{"formula": "the reaction CH3OH* → CH3O* + H* on Al-terminated Al3Ti(110)", "xc": "RPBE//rev-vdW-DF2", "remark": "not checked against measurements", "ΔE_r (each adsorbed species calculated separately) [eV]": -0.66}
{"formula": "the reaction CCCHCHO* → CCCHCO* + H* on Cu(111)", "xc": "RPBE//rev-vdW-DF2", "remark": "not checked against measurements", "ΔE_r (each adsorbed species calculated separately) [eV]": 0.99}
{"formula": "a-Si3N4 slab terminated by NH2 (4.3 nm⁻²) and NH (4.3 nm⁻²)", "case": "reaction N-H* + RuCpEt(CO)2 → N-RuEt(CO)2* + CpH (RuCpEt(CO)2 = dicarbonyl(cyclopentadienyl)(ethyl)ruthenium) at a full inhibitor layer of acetylacetone (enol) (bound by Hacac + NH2* → C5H7O2* + NH3; 3.4 per nm²), less one molecule per cell,, 1.16 nm² cell", "xc": "rev-vdW-DF2//r2SCAN+rVV10", "remark": "not checked against measurements; its edge-sharing tetrahedra may be unusually reactive; one patch of a glass that a learned potential made; the slab has a lower form", "reaction energy with the products still adsorbed, referenced to the separated reactants [eV]": 1.57}
{"formula": "the reaction TiBr2* + H* → TiBr* + HBr* on Al-terminated γ-TiAl(110)", "xc": "r2SCAN+rVV10//rev-vdW-DF2", "remark": "this method puts whole depositions too far uphill; the energy of spin polarization is rev-vdW-DF2's; the slab's lower magnetic state isn't used", "ΔE_r (each adsorbed species calculated separately) [eV]": 2.68}
{"formula": "reaction cyclo[CCHCHCHCHCH]* → cyclo[CCCHCHCHCH]* + H* on Si-terminated TiSi(210) (axes b < c < a)", "xc": "RPBE//rev-vdW-DF2", "remark": "not checked against measurements", "ΔE_r (each adsorbed species calculated separately) [eV]": 0.45}
{"formula": "loss of one H atom from adsorbed H2O to the Co/Si-terminated CoSi(100) surface, leaving OH* and H*", "xc": "RPBE//rev-vdW-DF2", "remark": "not checked against measurements", "ΔE_r (each adsorbed species calculated separately) [eV]": -0.35}
{"formula": "the reaction NHNH* → 2 NH* on Ru(0001)", "xc": "optB88-vdW//rev-vdW-DF2", "remark": "not checked against measurements", "ΔE_r (each adsorbed species calculated separately) [eV]": -2.27}
{"formula": "reaction SiCl2N(CH3)2* → SiClN(CH3)2* + Cl* on Si-terminated ZrSi2(021) (axes c < a < b)", "xc": "rev-vdW-DF2", "remark": "not checked against measurements", "ΔE_r (each adsorbed species calculated separately) [eV]": -0.61}
{"formula": "bare (110) face of tungsten", "case": "reaction Ru(tmm)(CO)3 → C7H5O3Ru* + H* (by C-H scission; Ru(tmm)(CO)3 = tricarbonyl(trimethylenemethane)ruthenium) at a full inhibitor layer of acetic acid (bound by AcOH → C2H3O2* + ½ H2; 7.4 per nm²), less one molecule per cell,, 1.48 nm² cell", "xc": "rev-vdW-DF2//r2SCAN+rVV10", "remark": "not checked against measurements", "reaction energy with the products still adsorbed, referenced to the separated reactants [eV]": 2.81}
{"formula": "W(OH)F4(a) + H(a) → WF4(a) + H2O(a) on tetragonal WSi2(112) (Si-terminated)", "xc": "r2SCAN+rVV10//rev-vdW-DF2", "remark": "this method puts whole depositions too far uphill", "ΔE_r (each adsorbed species calculated separately) [eV]": 1.53}
{"formula": "the reaction Al(N(CH3)3)* → Al* + N(CH3)3* on Rh(111)", "xc": "optB88-vdW//rev-vdW-DF2", "remark": "this method puts whole depositions too far uphill", "ΔE_r (each adsorbed species calculated separately) [eV]": 0.27}
{"formula": "elementary step cyclo[CH2CH2CH2CH2CH2CH2]* → cyclo[CH2CH2CH2CH2CH2CH]* + H* on the Ir(211) surface", "xc": "RPBE//rev-vdW-DF2", "remark": "not checked against measurements", "ΔE_r (each adsorbed species calculated separately) [eV]": -0.44}
{"formula": "a-Ta2O5 with an OH site density of 4.7 sites/nm²", "case": "reaction MoOF4 → MoOF3* + F*, 1.27 nm² cell", "xc": "r2SCAN+rVV10", "remark": "not checked against measurements; one patch of a glass that a learned potential made; the slab has a lower form", "reaction energy with the products still adsorbed, referenced to the separated reactants [eV]": -1.33}
{"formula": "surface reaction BF2_ads → BF_ads + F_ads on single-crystal Mo(321)", "xc": "optB88-vdW//rev-vdW-DF2", "remark": "not checked against measurements", "ΔE_r (each adsorbed species calculated separately) [eV]": -1.13}
{"formula": "the reaction SiCl2N(CH3)2* → SiClN(CH3)2* + Cl* on Si-terminated MnP-type RhSi(011) (axes b < a < c)", "xc": "rev-vdW-DF2", "remark": "not checked against measurements", "ΔE_r (each adsorbed species calculated separately) [eV]": -0.40}
{"formula": "MoO2(NH2)Br2_ads → MoO2Br2_ads + NH2_ads on Mo2N(001) (β phase, Mo/N surface termination)", "xc": "r2SCAN+rVV10//rev-vdW-DF2", "remark": "this method puts whole depositions too far uphill", "ΔE_r (each adsorbed species calculated separately) [eV]": -0.66}
{"formula": "reaction NH* → H* + N* on Sc/Si-terminated ScSi(010) (axes c < a < b)", "xc": "rev-vdW-DF2", "remark": "not checked against measurements; the program warned about an electronic state", "ΔE_r (each adsorbed species calculated separately) [eV]": 0.07}
{"formula": "loss of one H atom from adsorbed C2H5 to the Ni/Si-terminated NiSi(111) surface, leaving C2H4* and H*", "xc": "optB88-vdW//rev-vdW-DF2", "remark": "not checked against measurements", "ΔE_r (each adsorbed species calculated separately) [eV]": -0.16}
{"formula": "bond cleavage in CH3CH* to yield CH3* and CH* on the Si-terminated HfSi(210) slab (bulk cell with b < c < a)", "xc": "rev-vdW-DF2", "remark": "not checked against measurements", "ΔE_r (each adsorbed species calculated separately) [eV]": 0.56}
{"formula": "wz-CoO(0001) with 5.7 bridging OH nm⁻², as a model of the native oxide on cobalt", "case": "reaction MoCl5 → MoCl5* (between the inhibitors) at a full inhibitor layer of acetic acid (bound by AcOH + OH* → C2H3O2* + H2O; 5.7 per nm²), less one molecule per cell,, 1.40 nm² cell", "xc": "HSE06-D3(BJ)//r2SCAN+rVV10", "remark": "not checked against measurements; its electronic state is in doubt", "reaction energy with the products still adsorbed, referenced to the separated reactants [eV]": -1.27}
{"formula": "otherwise pristine Si(001)-2×1 surface except for one P atom located just underneath the site", "case": "reaction PH2* → PH* + H* (decomposition of an adsorbed fragment; the group's H moves to a surface Si atom that is two bonds from its site, and its P atom bonds to a surface Si atom that is two bonds from its site) at the two atoms of one dimer (Si-PH2 and Si-H), 2.36 nm² cell", "xc": "RPBE//r2SCAN+rVV10", "remark": "not checked against measurements; a bare dimer is flat rather than buckled in some state", "reaction energy (ΔE_rxn) [eV]": -0.11, "reaction energy for forming the product at the most favourable site found [eV]": -0.74}
{"formula": "Ti(0001) at zero adsorbate coverage", "case": "etch step HBr(g) → Br (on 3 Ti) + H (on 3 Ti) (HBr breaking its H-Br bond), 1.19 nm² cell", "xc": "r2SCAN+rVV10", "remark": "not checked against measurements; r2SCAN+rVV10's magnetism here may be an artefact", "reaction energy from the separated reactants to the product [eV]": -3.79}
{"formula": "CH3CH(C)NC(CH3)O* fragmentation step giving CH3C(O)N* + CH3CHC* on an Co(0001) slab", "xc": "rev-vdW-DF2", "remark": "not checked against measurements", "ΔE_r (each adsorbed species calculated separately) [eV]": -0.33}
{"formula": "CH3N(ads) → CH3(ads) + N(ads) on Si-terminated PtSi(011) (axes b < a < c)", "xc": "rev-vdW-DF2", "remark": "not checked against measurements; the surface itself rearranges", "ΔE_r (each adsorbed species calculated separately) [eV]": -0.02}